1. C1 Si1 (F-43m), substitutional V on the Si site at the C-core 30° Shockley partial, Burgers vector 1/6⟨112⟩, line along ⟨110⟩, glide plane (111), core structure: glide set, with its core atoms paired along the line, one defect per 12.3 Å of line: r²SCAN (remark: not checked against measurements) transition level above the bulk valence band (+1/0, at the core) 0.72 eV, transition level above the bulk valence band (+1/0, in the bulk) 1.07 eV